First-principles data

wurtzite CdSe (P63mc), +3% [11-20] uniaxial strain | DFT (PBE) | calculated bandgap energy: 0.5 eV; vs expt.: unstrained CdSe (P63mc): band gap 1.74 eV (300 K)
BaAlSiH (P3m1), ε_biax = -1% in the (0001) plane | LDA (VWN) | calculated bandgap energy: 0.7 eV